First-principles data

When Mn4Ir2Rh4Pt2Al3Ga (Fmm2) is calculated with DFT-r2SCAN (remark: doubtful: it includes the strain energy of another functional's geometry), the energy relative to the composition-weighted average of Mn$_2$IrRh$_2$PtAl$_2$ and Mn$_2$IrRh$_2$PtGa$_2$ in their P$\bar{4}$m2 forms is -0.609 meV/atom.